{"formula": "C15 SrIr₂", "xc": "LAK", "density of states within about 0.4 eV of the Fermi level [states/eV per atom]": 0.876}
{"formula": "NbWO₄", "sg": "P2₁/c", "xc": "rSCAN", "density of states within about 0.4 eV of the Fermi level [states/eV per atom]": 0.919}
{"formula": "C15 CaIr2", "sg": "Fd-3m", "xc": "RPBE", "density of states within about 0.4 eV of the Fermi level [states/eV per atom]": 0.874}
{"formula": "Ti₃CoAl₄", "sg": "P3m1", "case": "neutral missing Ti atom (site 2 of 3), supercell of 32 atoms", "xc": "PBEsol", "density of states within about 0.4 eV of the Fermi level [states/eV per atom]": 0.882}
{"formula": "NiCuSi", "sg": "F-43m", "case": "neutral Cu-on-Ni antisite defect, supercell of 24 atoms", "xc": "vdW-DF", "density of states within about 0.4 eV of the Fermi level [states/eV per atom]": 0.432}
{"formula": "SrGa2", "sg": "P6/mmm", "case": "neutral Ga vacancy, 24-atom cell", "xc": "PBEsol", "density of states within about 0.4 eV of the Fermi level [states/eV per atom]": 0.487}
{"formula": "Zn₂Al₅", "sg": "C2/m", "case": "Zn-site Hg, substituted fraction x = 1/10", "xc": "r²SCAN+rVV10", "density of states within about 0.4 eV of the Fermi level [states/eV per atom]": 0.331}
{"formula": "BaN2", "sg": "C2/c", "case": "Se substituting for N, 1 in 16", "xc": "r2SCAN", "density of states within about 0.4 eV of the Fermi level [states/eV per atom]": 0.515}